- chalcopyrite cadmium silicon phosphide, -1.6% [110] uniaxial strain: WC theoretical E_gap 1.34 eV [experiment: unstrained CdSiP2 (chalcopyrite, I-42d): band gap 2.2 eV (0 K)]
- C2H5F6N2Bi (P2_1/c): rVV10 Voigt–Reuss–Hill shear modulus 6.61 GPa, E_VRH 17.02 GPa, Hill-averaged Poisson ratio 0.286
- CdZn2BiSb (P-3m1), biaxial ε_∥ = -0.5%, (0001) plane: N12 V/N 24.5 Å^3/atom
- Cs2TlBiCl6 (Fm-3m): PET-OMAD-S+D3(BJ) (machine-learned potential) V/N 34.6 Å^3/atom
- Zn9Ni2Au (P4/mmm): MACE-MPA-0 (machine-learned potential) Voigt–Reuss–Hill shear modulus 32.94 GPa, E_VRH 89.28 GPa, elastic modulus C11 136.7 GPa, elastic modulus C12 89.33 GPa, elastic modulus C13 87.51 GPa, elastic modulus C33 124.3 GPa
- PdCu4Ag2In2 (C2/m): SOGGA V/N 14.8 Å^3/atom
- Mn7Ni3 (C2/m): SevenNet-l3i5 (machine-learned potential) (remark: not the ground state) lowest Γ-point phonon frequency excluding acoustic modes (imaginary reported as negative) 74.58 1/cm
- V2CrFe (Fm-3m): RPA@r2SCAN formation energy from the elements -0.14 eV atom⁻¹
- Ni5Cu (P4/mmm): PBEsol+SOC magnetic moment per atom 0.45 Bohr magnetons per atom
- ordered Mg0.25Cd0.25Zn0.5S (R3m), biaxial ε_∥ = +0.75%, (0001) plane: GGA-PBEsol directionally averaged hole effective mass (harmonic mean) 0.495 m0, total energy per atom referenced to zero strain 0.721 meV/atom, ⟨σ_∥⟩ (tension positive) 0.854 GPa
- Ti2MnNi2CoAl2 (P-4m2), on the lattice of Ti2MnRh2CoAl2: DFT-LDA DOS within ~0.2 eV of E_F 0.686 states/eV per atom
- TiMn2Fe5 (I4/mmm), biaxial ε_∥ = -3%, (001) plane: r²SCAN (remark: doubtful) a-axis length 3.471 Å, unit-cell parameter c 16.68 Å, crystal density 7.220 g/cm^3, average nearest-neighbor distance 2.455 Å, minimum first-shell distance around Mn 2.457 Å, longest Mn–X distance (X = first-shell neighbor) 2.742 Å
- ordered In0.5Al0.5Se (I-42d): WC conduction-band effective mass 0.35 m0
- TiNb3CrN5 (Imm2): WC theoretical E_gap 0.00 eV
- orthorhombic barium disilicide, biaxial ε_∥ = -1.5%, (010) plane: r²SCAN directionally averaged hole effective mass (harmonic mean) 0.512 m0, total energy per atom referenced to zero strain 2.952 meV/atom, ⟨σ_∥⟩ (tension positive) -1.069 GPa
- HfPt2SSe5 (P3m1): HSE06+D3(BJ) (remark: doubtful: it includes the strain energy of another functional's geometry) formation energy from the elements -0.81 eV atom⁻¹